Calculated properties

r2SCAN predicts that a Ga atom (with a share of the trapped electrons; neighbours O at 1.90, 1.94 and 2.16 Å; nearest metal Ga at 2.62 Å; 3.17 Å from the defect) at interstitial H (charge -1; as a hydroxyl; nearest metals Ga at 2.5 Å, In at 2.6 Å, Ga at 2.8 Å, In at 2.9 Å and Ga at 2.9 Å) in amorphous ternary oxide containing indium and gallium in a mole ratio of 1 to 2 (remark: a learned potential made the glass; metals trap two of the electrons, and in HSE06 such forms are almost never as stable as charge +1; includes a lasting rearrangement of the glass) has a gain of s electrons in the atom's sphere (relative to the same atom without the defect) of 0.20.

r2SCAN gives an In atom (with a share of the trapped electrons; neighbours O at 2.15, 2.20, 2.26, 2.37 and 2.51 Å; nearest metal Ga at 2.81 Å; 1.71 Å from the defect) at an O vacancy with one H 2.6 Å away (charge -1; as H on metal; the missing O was bonded to 3 In and 1 Zn; the metals nearest to the vacant site are Ga at 1.7 Å, In at 1.7 Å, In at 2.5 Å, In at 2.9 Å and Zn at 3.2 Å) in amorphous indium gallium zinc oxide with an atomic ratio of In:Ga:Zn = 4:1:1 (remark: a learned potential made the glass; metals trap two of the electrons, and in HSE06 such forms are almost never as stable as charge +1) a gain of s electrons in the atom's sphere (relative to the same atom without the defect) of 0.09.

r2SCAN gives an In atom (with a share of the trapped electrons; neighbours O at 2.09, 2.09, 2.10 and 2.20 Å; nearest metal In at 2.79 Å; 5.31 Å from the defect) at interstitial H (charge -1; as a hydroxyl; nearest metals Zn at 2.3 Å, Zn at 2.4 Å, In at 2.8 Å, Zn at 3.0 Å and In at 3.0 Å) in amorphous ternary oxide containing indium and zinc in a mole ratio of 1 to 2 (remark: a learned potential made the glass; it may ionize in a larger cell; metals trap two of the electrons, and in HSE06 such forms are almost never as stable as charge +1) a gain of s electrons in the atom's sphere (relative to the same atom without the defect) of 0.05.

r2SCAN predicts that a Ga atom (with a share of the trapped electrons; neighbours O at 1.84, 1.87 and 1.88 Å; nearest metal In at 2.64 Å; 1.71 Å from the defect) at an O vacancy with one H 2.3 Å away (charge -1; as H on metal; the missing O was bonded to 1 In and 2 Ga; the metals nearest to the vacant site are Ga at 1.7 Å, In at 1.7 Å, Ga at 2.2 Å, Zn at 3.2 Å and In at 3.2 Å) in amorphous In-Ga-Zn oxide (In:Ga:Zn = 2:1:1) (remark: a learned potential made the glass; it may ionize in a larger cell; metals trap two of the electrons, and in HSE06 such forms are almost never as stable as charge +1) has a gain of s electrons in the atom's sphere (relative to the same atom without the defect) of 0.06.

r2SCAN gives a Ga atom (with a share of the trapped electrons; neighbours O at 1.85, 1.94, 2.01 and 2.19 Å; nearest metal Ga at 2.49 Å; 1.51 Å from the defect) at an O vacancy (charge 0; the missing O was bonded to 3 Ga; nearest metals Ga at 1.5 Å, Ga at 1.5 Å, Ga at 2.0 Å, Ga at 3.2 Å and Zn at 3.3 Å) in amorphous ternary oxide containing gallium and zinc in a mole ratio of 5 to 1 (remark: a learned potential made the glass) a gain of s electrons in the atom's sphere (relative to the same atom without the defect) of 0.06.

r2SCAN gives a Zn atom (with a share of the trapped electrons; neighbours O at 1.86, 2.00 and 2.21 Å; nearest metal In at 2.60 Å; 1.64 Å from the defect) at an O vacancy with one H 3.7 Å away (charge -1; as H on metal; the missing O was bonded to 1 In, 1 Ga and 2 Zn; the metals nearest to the vacant site are Zn at 1.6 Å, In at 2.0 Å, In at 2.2 Å, Zn at 2.3 Å and Ga at 3.0 Å) in amorphous indium gallium zinc oxide with an atomic ratio of In:Ga:Zn = 4:2:3 (remark: a learned potential made the glass; it may ionize in a larger cell; metals trap two of the electrons, and in HSE06 such forms are almost never as stable as charge +1) a gain of s electrons in the atom's sphere (relative to the same atom without the defect) of 0.07.

r2SCAN gives a Ga atom (with a share of the trapped electrons; neighbours O at 1.92, 2.02 and 2.03 Å; nearest metal Zn at 2.49 Å; 3.87 Å from the defect) at an O vacancy holding one H (charge -1; as H on metal; the missing O was bonded to 2 Ga and 1 Zn; nearest metals Ga at 1.7 Å, Zn at 2.0 Å, Ga at 2.5 Å, Zn at 3.0 Å and Ga at 3.1 Å) in amorphous Ga-Zn oxide (Ga:Zn = 2:1) (remark: a learned potential made the glass; metals trap two of the electrons) a gain of s electrons in the atom's sphere (relative to the same atom without the defect) of 0.15.

r2SCAN gives a Zn atom (with a share of the trapped electrons; neighbours O at 1.98, 2.00 and 2.00 Å; nearest metal Zn at 2.58 Å; 1.64 Å from the defect) at an O vacancy (charge 0; the missing O was bonded to 4 Zn; nearest metals Zn at 1.6 Å, Zn at 1.6 Å, Zn at 1.7 Å, Zn at 2.1 Å and Ga at 3.5 Å) in amorphous In-Ga-Zn oxide (In:Ga:Zn = 5:1:6) (remark: a learned potential made the glass) a gain of s electrons in the atom's sphere (relative to the same atom without the defect) of 0.06.